{"formula": "tetragonal K5PtAuO2", "sg": "P4/mmm, tetragonal", "xc": "r²SCAN+rVV10", "minimum platinum–oxygen bond distance d_min [Å]": 2.04, "minimum potassium–oxygen bond distance d_min [Å]": 2.49, "minimum potassium–gold bond distance d_min [Å]": 3.70}
{"formula": "K4CdZnGe2", "sg": "C2/m", "xc": "DFT (r2SCAN)", "minimum zinc–germanium bond distance d_min [Å]": 2.42, "minimum cadmium–germanium bond distance d_min [Å]": 2.59, "nearest-neighbour spacing d(K–K) [Å]": 3.56}
{"formula": "K2Bi8Se13", "sg": "C2/m", "xc": "r²SCAN+rVV10", "minimum bismuth–selenium bond distance d_min [Å]": 2.71, "minimum potassium–selenium bond distance d_min [Å]": 3.30}
{"formula": "monoclinic Cs2PaBr2Cl4", "sg": "C2/m, monoclinic", "xc": "r²SCAN+rVV10", "minimum protactinium–chlorine bond distance d_min [Å]": 2.64, "minimum protactinium–bromine bond distance d_min [Å]": 2.81, "minimum cesium–chlorine bond distance d_min [Å]": 3.66}
{"formula": "tetragonal FrBr2", "sg": "I4/mmm, tetragonal", "xc": "r²SCAN+rVV10", "nearest-neighbour spacing d(Br–Br) [Å]": 2.50, "minimum francium–bromine bond distance d_min [Å]": 3.64}
{"formula": "tetragonal K5CoO2Te", "sg": "P4/mmm, tetragonal", "xc": "r²SCAN+rVV10", "minimum cobalt–oxygen bond distance d_min [Å]": 1.74, "minimum potassium–oxygen bond distance d_min [Å]": 2.67, "minimum potassium–tellurium bond distance d_min [Å]": 3.60}
{"formula": "orthorhombic Ru2Si", "sg": "Pnma, orthorhombic", "xc": "DFT (r2SCAN)", "minimum ruthenium–silicon bond distance d_min [Å]": 2.44}
{"formula": "La3Rh2Pd2Sn4", "sg": "Immm", "xc": "DFT (r2SCAN)", "minimum rhodium–tin bond distance d_min [Å]": 2.60, "minimum palladium–tin bond distance d_min [Å]": 2.63, "minimum lanthanum–rhodium bond distance d_min [Å]": 3.35, "minimum lanthanum–palladium bond distance d_min [Å]": 3.41}
{"formula": "rhombohedral K3Na3SnBr8", "sg": "R-3m, rhombohedral", "xc": "r²SCAN+rVV10", "minimum sodium–bromine bond distance d_min [Å]": 2.98, "minimum tin–bromine bond distance d_min [Å]": 2.99, "minimum potassium–bromine bond distance d_min [Å]": 3.23}
{"formula": "Ca2CoIr3Ge4", "sg": "P-4m2", "xc": "DFT (r2SCAN)", "minimum cobalt–germanium bond distance d_min [Å]": 2.43, "minimum iridium–germanium bond distance d_min [Å]": 2.43, "minimum calcium–germanium bond distance d_min [Å]": 3.18}
{"formula": "monoclinic RbKHg2Cl6", "sg": "C2/c, monoclinic", "xc": "r²SCAN+rVV10", "minimum mercury–chlorine bond distance d_min [Å]": 2.34, "minimum potassium–chlorine bond distance d_min [Å]": 3.00, "minimum rubidium–chlorine bond distance d_min [Å]": 3.19}
{"formula": "monoclinic Li3ReH8", "sg": "Cm, monoclinic", "xc": "DFT (r2SCAN)", "minimum rhenium–hydrogen bond distance d_min [Å]": 1.67, "minimum lithium–hydrogen bond distance d_min [Å]": 1.85}
{"formula": "ErInSnCl6", "sg": "P312", "xc": "r²SCAN+rVV10", "minimum erbium–chlorine bond distance d_min [Å]": 2.61, "minimum tin–chlorine bond distance d_min [Å]": 2.83, "minimum indium–chlorine bond distance d_min [Å]": 3.14}
{"formula": "orthorhombic Ag2BiAlSe4", "sg": "Pmn2_1, orthorhombic", "xc": "r²SCAN+rVV10", "minimum aluminum–selenium bond distance d_min [Å]": 2.36, "minimum silver–selenium bond distance d_min [Å]": 2.62, "minimum bismuth–selenium bond distance d_min [Å]": 2.72}
{"formula": "hexagonal Sc6GaAs2", "sg": "P-62m, hexagonal", "xc": "DFT (r2SCAN)", "minimum scandium–gallium bond distance d_min [Å]": 2.72, "minimum scandium–arsenic bond distance d_min [Å]": 2.78}
{"formula": "triclinic C11H10O4", "sg": "P-1, triclinic", "xc": "r²SCAN+rVV10", "minimum hydrogen–oxygen bond distance d_min [Å]": 1.02, "minimum carbon–hydrogen bond distance d_min [Å]": 1.08, "minimum carbon–oxygen bond distance d_min [Å]": 1.23, "nearest-neighbour spacing d(C–C) [Å]": 1.34}
{"formula": "rhombohedral Bi2MgS4", "sg": "R-3m, rhombohedral", "xc": "r²SCAN+rVV10", "minimum magnesium–sulfur bond distance d_min [Å]": 2.66, "minimum bismuth–sulfur bond distance d_min [Å]": 2.70}
{"formula": "LiSc2TaO6", "sg": "R3", "xc": "DFT (r2SCAN)", "minimum tantalum–oxygen bond distance d_min [Å]": 1.93, "minimum scandium–oxygen bond distance d_min [Å]": 2.03, "minimum lithium–oxygen bond distance d_min [Å]": 2.04}
{"formula": "cubic ordered NbW0.5Mo0.5", "sg": "F-43m, cubic", "xc": "DFT (r2SCAN)", "minimum niobium–molybdenum bond distance d_min [Å]": 2.79, "nearest-neighbour spacing d(Nb–Nb) [Å]": 2.79, "minimum niobium–tungsten bond distance d_min [Å]": 2.79}
{"formula": "monoclinic UZr2F12", "sg": "C2/m, monoclinic", "xc": "r²SCAN+U", "minimum zirconium–fluorine bond distance d_min [Å]": 2.01, "minimum uranium–fluorine bond distance d_min [Å]": 2.29}
{"formula": "rhombohedral La2Sc3", "sg": "R-3m, rhombohedral", "xc": "DFT (r2SCAN)", "nearest-neighbour spacing d(Sc–Sc) [Å]": 3.24, "minimum lanthanum–scandium bond distance d_min [Å]": 3.45}
{"formula": "tetragonal Sr4AgGa", "sg": "P4/mmm, tetragonal", "xc": "DFT (r2SCAN)", "minimum strontium–gallium bond distance d_min [Å]": 3.36, "minimum strontium–silver bond distance d_min [Å]": 3.37}
{"formula": "orthorhombic Ti3B3N", "sg": "Cmcm, orthorhombic", "xc": "DFT (r2SCAN)", "nearest-neighbour spacing d(B–B) [Å]": 1.75, "minimum titanium–nitrogen bond distance d_min [Å]": 1.98, "minimum titanium–boron bond distance d_min [Å]": 2.30}
{"formula": "rhombohedral GdYN2", "sg": "R-3m, rhombohedral", "xc": "DFT (r2SCAN)", "minimum yttrium–nitrogen bond distance d_min [Å]": 2.46, "minimum gadolinium–nitrogen bond distance d_min [Å]": 2.48}